DFT results

Formula  Symmetry  Functional  Share of the lattice thermal conductivity that is tunnelling between modes at 300 K by the Boltzmann equation in r2SCAN [%]  Ratio of the lattice thermal conductivity in r2SCAN at 300 K in the best direction to that in the worst  Lattice thermal conductivity in r2SCAN at 300 K in the worst direction [W/(m K)]  Mean width of the phonons, as a share of their frequency, in r2SCAN at 300 K [%]  Mean lattice thermal conductivity at 300 K by the Boltzmann equation in r2SCAN [W/(m K)]
AgAsO3  R-3  Boltzmann equation in r2SCAN  9.53  4.05  1.13  3.4  3.44